{"formula": "monoclinic Sc₂In₂Ga₃N₇", "sg": "Cm", "xc": "TPSS", "remark": "doubtful", "directional harmonic mean hole mass ⟨1/m_h*⟩⁻¹ [m_0]": 0.703}
{"formula": "orthorhombic NaLi₂Ba₃SbBi₂", "sg": "Amm2", "xc": "WC", "directional harmonic mean hole mass ⟨1/m_h*⟩⁻¹ [m_0]": 0.159, "mixing energy relative to Na₃Ba₃SbBi₂ and Li₃Ba₃SbBi₂ in the P6̄2m structure [meV atom⁻¹]": -1.014}
{"formula": "tetragonal LiCu₃Cl₄", "sg": "I4̄2m", "xc": "DFT-r2SCAN", "directional harmonic mean hole mass ⟨1/m_h*⟩⁻¹ [m_0]": 1.616, "median optical transition energy E_med [eV]": 8.783}
{"formula": "Bi2Sb4O8BrCl", "sg": "I4/mmm", "xc": "TPSS", "directional harmonic mean hole mass ⟨1/m_h*⟩⁻¹ [m_0]": 0.753}
{"formula": "orthorhombic Li₁₂As₂BiP", "sg": "Imm2", "xc": "DFT-r2SCAN", "remark": "doubtful", "directional harmonic mean hole mass ⟨1/m_h*⟩⁻¹ [m_0]": 0.430}
{"formula": "LaScVAsO8", "sg": "I-4m2", "xc": "DFT (LDA)", "remark": "doubtful", "directional harmonic mean hole mass ⟨1/m_h*⟩⁻¹ [m_0]": 1.780}
{"formula": "Zr4SeS7", "sg": "R3m", "xc": "DFT (LDA)", "remark": "doubtful: the gap is so narrow that the bands may be inverted", "directional harmonic mean hole mass ⟨1/m_h*⟩⁻¹ [m_0]": 0.450}
{"formula": "monoclinic ordered Hf₀.₅Zr₀.₅SSe", "sg": "C2/m", "case": "atomically thin sheet, 3 layers", "xc": "rVV10", "directional harmonic mean hole mass ⟨1/m_h*⟩⁻¹ [m_0]": 0.225}
{"formula": "tetragonal Cs₄Sn₃PbBr₁₂", "sg": "I4/m", "xc": "DFT (LDA)", "directional harmonic mean hole mass ⟨1/m_h*⟩⁻¹ [m_0]": 0.113}
{"formula": "hexagonal potassium fluorohafnate (K₂HfF₆)", "sg": "P6̄2m", "xc": "rSCAN", "remark": "doubtful", "directional harmonic mean hole mass ⟨1/m_h*⟩⁻¹ [m_0]": 7.955}
{"formula": "tetragonal Tl₂MnCl₂Br₄", "sg": "I4/mmm", "xc": "r²SCAN+rVV10", "remark": "doubtful", "directional harmonic mean hole mass ⟨1/m_h*⟩⁻¹ [m_0]": 1.149}
{"formula": "tetragonal K₄Li₃AgSe₄", "sg": "I4̄2m", "xc": "DFT-PBEsol", "remark": "doubtful", "directional harmonic mean hole mass ⟨1/m_h*⟩⁻¹ [m_0]": 0.667}
{"formula": "SrCa3Au2O4Cl2", "sg": "Pm", "xc": "DFT-r2SCAN", "remark": "doubtful", "directional harmonic mean hole mass ⟨1/m_h*⟩⁻¹ [m_0]": 5.847}
{"formula": "monoclinic FePSe", "sg": "P2₁/c", "xc": "DFT-HSE06", "directional harmonic mean hole mass ⟨1/m_h*⟩⁻¹ [m_0]": 1.256}
{"formula": "CuAsSe2", "sg": "Pna21", "xc": "DFT-r2SCAN", "remark": "doubtful: the gap is so narrow that the bands may be inverted", "directional harmonic mean hole mass ⟨1/m_h*⟩⁻¹ [m_0]": 0.724}
{"formula": "orthorhombic NaIn₂I₃", "sg": "Immm", "xc": "DFT-PBEsol", "directional harmonic mean hole mass ⟨1/m_h*⟩⁻¹ [m_0]": 0.403, "G_VRH [GPa]": 6.39, "modulus of elasticity (Hill average) [GPa]": 17.14, "Poisson's ratio ν_H in the Hill approximation": 0.340, "aggregate compressional wave velocity V_P [km/s]": 2.373}
{"formula": "monoclinic Ag₂N₂C₂SO", "sg": "Pm", "xc": "DFT-r2SCAN", "directional harmonic mean hole mass ⟨1/m_h*⟩⁻¹ [m_0]": 0.806}
{"formula": "Pb4Sn2S2TeSe3", "sg": "Amm2", "xc": "DFT-PBEsol", "remark": "doubtful: the gap is so narrow that the bands may be inverted", "directional harmonic mean hole mass ⟨1/m_h*⟩⁻¹ [m_0]": 0.251}
{"formula": "orthorhombic SrCrMn₂F₈", "sg": "Cmmm", "xc": "DFT-r2SCAN", "remark": "not the ground state; doubtful", "directional harmonic mean hole mass ⟨1/m_h*⟩⁻¹ [m_0]": 3.388}
{"formula": "rhombohedral ordered Cd₀.₂Zn₀.₈Se₀.₈Te₀.₂", "sg": "R3m", "xc": "DFT-r2SCAN", "remark": "doubtful: the gap is so narrow that the bands may be inverted", "directional harmonic mean hole mass ⟨1/m_h*⟩⁻¹ [m_0]": 0.274}
{"formula": "tetragonal CaAg₂SnS₄", "sg": "I4̄2m", "xc": "r²SCAN+D3(BJ)-ATM", "directional harmonic mean hole mass ⟨1/m_h*⟩⁻¹ [m_0]": 0.635}
{"formula": "trigonal HfTi₂SiC₄", "sg": "P3m1", "xc": "DFT-PBEsol", "directional harmonic mean hole mass ⟨1/m_h*⟩⁻¹ [m_0]": 1.045, "G_VRH [GPa]": 56.39, "modulus of elasticity (Hill average) [GPa]": 152.5, "elastic constant C11 [GPa]": 273.5, "elastic constant C12 [GPa]": 133.7}
{"formula": "CaPb4S5", "sg": "Immm", "xc": "WC", "directional harmonic mean hole mass ⟨1/m_h*⟩⁻¹ [m_0]": 0.219}
{"formula": "rhombohedral NaLi₂Rh₃S₆", "sg": "R3̄", "xc": "AM05", "directional harmonic mean hole mass ⟨1/m_h*⟩⁻¹ [m_0]": 1.260, "G_VRH [GPa]": 38.63, "modulus of elasticity (Hill average) [GPa]": 98.58, "max. Γ phonon freq. (computed cell) [cm^-1]": 366.4, "mixing energy relative to LiRhS₂ and NaRhS₂ in the P3̄m1 structure [meV atom⁻¹]": 14.62, "Poisson's ratio ν_H in the Hill approximation": 0.276}